{"formula": "Si(110)-H surface (one H on each top Si atom) at an adsorbed HF coverage of 2.4 per nm²", "case": "reaction HF(g) → HF(surface, split or whole), 1.25 nm² cell", "xc": "r2SCAN+rVV10", "remark": "this method missed its lab check on metals; a rebuilt layer, which a real surface needn't reach", "coverage-averaged reaction energy, 1.6 nm⁻² → this coverage [eV]": -0.94}
{"formula": "initially bare diamond(100), with symmetric dimers (2×1), after adsorbing 11.9 HF per nm²", "case": "reaction HF(g) → HF(surface, split or whole), 1.01 nm² cell", "xc": "rev-vdW-DF2//r2SCAN+rVV10", "remark": "r2SCAN+rVV10 missed its lab check on metals; r2SCAN+rVV10's magnetism here may be an artefact", "mean differential reaction energy over the range from zero to this coverage [eV]": -2.14, "coverage-averaged reaction energy, 7.9 nm⁻² → this coverage [eV]": -0.33}
{"formula": "Ge(100)-(2×1), with one H on each dimer atom, after replacing 6.3 H per nm² by F", "case": "reaction H(surface) + HF(g) → F(surface) + H2(g), 1.28 nm² cell", "xc": "RPBE//r2SCAN+rVV10", "remark": "r2SCAN+rVV10 missed its lab check on metals", "mean differential reaction energy over the range from zero to this coverage [eV]": -0.20, "coverage-averaged reaction energy, 4.7 nm⁻² → this coverage [eV]": -0.09}
{"formula": "GaN(10-10) passivated by one NH2 on each outermost Ga and one H on each outermost N, after replacing 6.1 NH2 per nm² by Cl", "case": "reaction NH2(surface) + HCl(g) → Cl(surface) + NH3(g), 0.99 nm² cell", "xc": "RPBE//r2SCAN+rVV10", "remark": "not checked against measurements", "mean differential reaction energy over the range from zero to this coverage [eV]": -0.84, "coverage-averaged reaction energy, 4.1 nm⁻² → this coverage [eV]": -0.53}
{"formula": "initially bare Rh(100), after adsorbing 13.9 Cl per nm²", "case": "reaction HCl(g) → Cl(surface) + 1/2 H2(g), 1.15 nm² cell", "xc": "rev-vdW-DF2//r2SCAN+rVV10", "remark": "r2SCAN+rVV10 missed its lab check; a rebuilt layer, which a real surface needn't reach; r2SCAN+rVV10's magnetism here may be an artefact", "mean differential reaction energy over the range from zero to this coverage [eV]": -0.58}
{"formula": "H-passivated 4H-SiC(000-1), one H per surface C, after H→F exchange of 6.1 atoms per nm²", "case": "reaction H(surface) + HF(g) → F(surface) + H2(g), 0.98 nm² cell", "xc": "r2SCAN+rVV10", "remark": "this method missed its lab check on metals; a rebuilt layer, which a real surface needn't reach; on the hexagonally stacked one of this polytype's two terraces", "mean differential reaction energy over the range from zero to this coverage [eV]": 0.54, "coverage-averaged reaction energy, 3.1 nm⁻² → this coverage [eV]": -0.34}